First-principles data

At the ωB97M-V/SMD//B3LYP-D4 level, the third intermediate in breaking the Zr-O bond of the ZrO2 model cluster Zr(OH)3-OZr(OH)3 with HF2⁻ ions in water (no further explicit waters, etchant at 1 mol/L, a path on which the metal first binds the new group; at this point: with the bond whole and a new group other than water on the metal) shows a Wiberg bond index of the Zr–O bond to the leaving group of 0.46, an IAO-derived charge of the zirconium center of 1.85 e and an intrinsic atomic orbital (IAO) charge of the departing oxygen of -0.84 e. At the ωB97M-V/SMD//B3LYP-D4 level, the transition state in the aqueous cleavage of the Zr-O bond of Zr(OSiH3)2(OH)-OSiH3 (a cluster model of a silicate of Zr) by acid hydrolysis with H3O⁺ (3 further explicit waters, etchant at 1 mol/L, hydrolysis; at this point: Zr-O breaks) shows a Wiberg bond index of the Zr–O bond to the leaving group of 0.07, an IAO-derived charge of the zirconium center of 1.74 e and an intrinsic atomic orbital (IAO) charge of the departing oxygen of -0.88 e.